{"compound": "orthorhombic InGaO3", "space_group": "Pna21, no. 33", "method": "DFT-PBE", "energy of mixing from In2O3 and Ga2O3 in the Pbcn structure [meV/atom]": 3.932}